Simulation summary

r²SCAN predicts that Ru on Zr's site in PbZrO3 (Pbam) has a Bader charge of the Ru atom in charge state +4 of 2.37 e, a Bader charge of the Ru atom in charge state +3 of 2.31 e, a Bader charge of the Ru atom in charge state +2 of 2.22 e, a Bader charge of the Ru atom in charge state +1 of 2.13 e, a Bader charge of the Ru atom in charge state 0 of 1.87 e and a Bader charge of the Ru atom in charge state -1 of 1.56 e.